DFT results

- LiMg2O2 (R-3m): r2SCAN+rVV10 magnetic moment per atom 0.0 μB per atom
- magnesium thallium antimonide (MgTlSb) (P-62m): r²SCAN density ρ 6.82 g/cm3, signed distance to the hull of all other phases (positive above) 123 meV per atom, cohesion energy 2.31 eV/atom, density of states at the Fermi level 0.27 per eV per atom
- Na6HSe2F (Fm-3m): HSE calculated min. direct gap 4.39 eV
- AlTe<sub>6</sub>I<sub>3</sub> (R-3c): r2SCAN+D4 heat of formation -0.2 eV/atom
- GaGeTe (R-3m): GGA-PBEsol magnetic moment per atom 0.0 μB per atom
- NaPF6 (R-3): r2SCAN, of the electrons alone, at long wavelengths refr. index 1.364, birefringence magnitude 0.007
- BaH<sub>5</sub>SB (Cm): r2SCAN+rVV10 heat of formation -0.7 eV/atom
- sodium zinc phosphide (NaZnP) (P6<sub>3</sub>/mmc): r2SCAN+rVV10 heat of formation -0.5 eV/atom